## NaSr3NbO6 (sodium strontium niobium oxide) (#167)
DFT (r2SCAN) results
frequency of the highest polar LO mode: 653 cm-1

## α-dimagnesium tricarbide
DFT (r2SCAN) results
pressure dependence ∂νi/∂P of the highest-frequency vibration: 6.8 cm-1/GPa
Grüneisen parameter of the highest-frequency mode: 0.36
γ_min for phonon modes with ω ≥ 50 cm-1: -1.5
bulk modulus: 94 GPa
measured: Mg2C3 (β, monoclinic, C2/m): bulk modulus = 103 GPa

## Mg4Te3S (#31), free carriers (electrons)
HSE06 with spin–orbit coupling results
S at carrier concentration 1e+18 cm⁻³ and T = 600 K: -384 μV K⁻¹
S at carrier concentration 1e+19 cm⁻³ and T = 600 K: -197 μV K⁻¹
S at carrier concentration 1e+20 cm⁻³ and T = 600 K: -65 μV K⁻¹

## ZrTi2O6 (Cm)
DFT (r2SCAN) results
static dielectric constant κ: 34.4